{"formula": "PuNiGa intermetallic", "sg": "P6̄2m", "xc": "r²SCAN", "sizes of spin moments (with spin-orbit coupling, Pu) [μB]": 4.39}
{"formula": "Rb3CeBi2Te6", "sg": "C2/m", "xc": "r2SCAN+rVV10", "sizes of spin moments (with spin-orbit coupling, Ce) [μB]": 1.04}
{"formula": "Co₂TeO₃Br₂", "sg": "Pccn", "xc": "r2SCAN+U+rVV10", "sizes of spin moments (with spin-orbit coupling, Co) [μB]": 2.51}
{"formula": "CrPoCl", "sg": "Pmmn", "xc": "r2SCAN+rVV10", "sizes of spin moments (with spin-orbit coupling, Cr) [μB]": 3.20}
{"formula": "CsMnCmSe3", "sg": "Cmcm", "xc": "r2SCAN+rVV10", "sizes of spin moments (with spin-orbit coupling, Mn) [μB]": 4.14, "sizes of spin moments (with spin-orbit coupling, Cm) [μB]": 6.57}
{"formula": "K₂NaPuO₅ (potassium sodium plutonium oxide)", "sg": "Immm", "xc": "r2SCAN+U", "sizes of spin moments (with spin-orbit coupling, Pu) [μB]": 1.06}
{"formula": "MoFe₄Pt₅ intermetallic", "sg": "P4/mmm", "xc": "r²SCAN", "sizes of spin moments (with spin-orbit coupling, Fe) [μB]": 3.28}
{"formula": "Li₃AmSb₂ (lithium americium antimonide)", "sg": "P3̄m1", "xc": "r²SCAN", "sizes of spin moments (with spin-orbit coupling, Am) [μB]": 6.16}